According to transition-state theory on optB88-vdW//r2SCAN+rVV10, the reaction [C6H13S]* + MoCl5 → Cl* + [C6H13S]MoCl4 at a full inhibitor layer of hexanethiol (bound by HexSH + OH* → C6H13S* + H2O; 4.5 per nm²), less one molecule per cell, on amorphous Al2O3 with 7.2 OH per nm² (1.11 nm² cell, gas at 10 Pa) (remark: not checked against measurements; a higher saddle may lie on the way; from a constrained structure, not a true saddle; one patch of a glass that a learned potential made; the products lie above the transition state; the slab has a lower form; the top may be a constrained point on the way into the layer; with estimated vibrations) has an Arrhenius activation energy at 400 °C, relative to the adsorbed state of 0.16 eV, a log10 of the rate constant from the adsorbed state in s⁻¹ at 400 °C of 9.2 and a log10 of the reactive sticking probability at 400 °C of -0.7.
According to transition-state theory on rev-vdW-DF2//r2SCAN+rVV10, the reaction HfCp2Me2 → Hf(C5H5)2Me* + Me* (HfCp2Me2 = bis(cyclopentadienyl)dimethylhafnium) at a full inhibitor layer of 3-hexyne (bound by hexyne → C6H9* + ½ H2; 3.4 per nm²), less one molecule per cell, on bare W(110) surface (1.48 nm² periodic slab, gas held at 10 Pa) (remark: not checked against measurements; from a constrained structure, not a true saddle; with estimated vibrations) has an Arrhenius activation energy at 250 °C, relative to the adsorbed state of 2.54 eV, a log10 of the rate constant from the adsorbed state in s⁻¹ at 250 °C of -14.5 and a log10 of the site-normalised forward rate (s⁻¹) at 250 °C, reverse step neglected of -22.8.
According to transition-state theory on optB88-vdW//r2SCAN+rVV10, the reaction HfCp(OMe)3 → C8H13HfO3* + H* (by C-H scission; HfCp(OMe)3 = (cyclopentadienyl)trimethoxohafnium) at a full inhibitor layer of bis(dimethylamino)dimethylsilane (bound by SiMe2(NMe2)2 → SiC6H17N2* + ½ H2; 1.9 per nm²), less one molecule per cell, on bare Ru(0001) surface (1.57 nm² periodic slab, gas held at 10 Pa) (remark: not checked against measurements; with estimated vibrations) has an Arrhenius activation energy at 250 °C, relative to the adsorbed state of 0.70 eV, a log10 of the rate constant from the adsorbed state in s⁻¹ at 250 °C of 6.3, a decadic logarithm of the reverse reaction rate constant, k in s⁻¹, at 250 °C of 7.6 and a log10 of the reactive sticking probability at 250 °C of -3.1.
According to transition-state theory on rev-vdW-DF2//r2SCAN+rVV10, the reaction N-H* + MoO2(acac)2 → N-MoO2(acac)* + Hacac (MoO2(acac)2 = bis(acetylacetonato)dioxomolybdenum) at a full inhibitor layer of acetylacetone (enol) (bound by Hacac + NH2* → C5H7O2* + NH3; 3.4 per nm²) on amorphous Si3N4 with 4.3 NH2 and 4.3 NH per nm² (1.16 nm² cell, gas at 10 Pa) (remark: not checked against measurements; crowded by its periodic images; from a constrained structure, not a true saddle; its edge-sharing tetrahedra may be unusually reactive; one patch of a glass that a learned potential made; the slab has a lower form; with estimated vibrations) has an Arrhenius activation energy at 250 °C, relative to the adsorbed state of 4.67 eV and a log10 of the rate constant from the adsorbed state in s⁻¹ at 250 °C of -33.3.